formula & space group & system & theory & remark & formation enthalpy [eV] \\
\hline
cubic SrCa₃Pt & Pm3̄m, No. 221 & neutral Sr on the Pt site (SrPt), vs. pure elements, 40 atoms/cell & GAM & doubtful: it includes the strain energy of another functional's geometry & 4.80 \\
TiSi3O8 & C2 & neutral Si interstitial, 24-atom cell, from the pure elements & AM05 & doubtful: it includes the strain energy of another functional's geometry & 3.31 \\
tetragonal MgZr₂Ti & P4/mmm, No. 123 & neutral interstitial Ti (Tiᵢ), vs. pure elements, 36 atoms/cell & PET-OMat-S (machine-learned potential) & - & 2.02 \\
tetragonal La₂MnZnN & P4/mmm, No. 123 & neutral Zn on the La site (ZnLa), vs. pure elements, 30 atoms/cell & r2SCAN & - & 2.62 \\
trigonal RbNaPtF₆ & P312, No. 149 & neutral interstitial F (Fᵢ), vs. pure elements, 27 atoms/cell & SevenNet-0 (machine-learned potential) & - & -0.32 \\
tetragonal RuPt₂CuAl₂ & P4̄m2, No. 115 & neutral Cu on the Pt site (CuPt), vs. pure elements, 24 atoms/cell & HSE06 & doubtful: it includes the strain energy of another functional's geometry & 1.72 \\
tetragonal Fe₂Ge₃ & P4̄c2, No. 116 & neutral vacant Ge site (VGe) (4-fold site), 40-atom supercell, Ge-rich conditions & PET-OMat-S (machine-learned potential) & - & 2.12 \\
hexagonal La₂CuZnSi₂ & P6̄m2, No. 187 & neutral vacant Si site (VSi) (next to 3 Zn), vs. pure elements, 24 atoms/cell & PBEsol & - & 2.42 \\